interstitial H in amorphous In-W oxide (In:W = 5:1), mean over O sites bonded to 4 In / DFT (r2SCAN) (remark: a learned potential made the glass; not checked against measurements) / energy relative to the mean O site, charge state +1 0.09 eV